According to LAK + Landauer transport, an hcp Hf bicrystal boundary of symmetric tilt type, GB plane (30-34), tilt axis [1-210] (remark: the same calculation in r2SCAN missed its lab check) has a specific resistance of 2.85 fΩ m², an average electron reflection coefficient of 59.7 % and a conductance per area from the Landauer formula of 0.2092 ×10¹⁵ S/m².